Simulation summary

Compound & Symmetry & System & Functional & Work function φ [eV] \\
\hline
MgScAu2Si2 & No. 187 & (11-20) slab, slab thickness = 4.2 Å & r²SCAN+SOC & 4.4 \\
Ir3Ni & No. 139 & (100) slab, slab thickness = 9.4 Å & DFT (LDA) & 5.5 \\